{"formula": "Ni31Si", "sg": "I4/mmm, #139", "xc": "r²SCAN", "bulk modulus B0 [GPa]": 220}
{"formula": "Cd4Te3Se", "sg": "P-43m", "xc": "r²SCAN+rVV10", "bulk modulus B0 [GPa]": 45}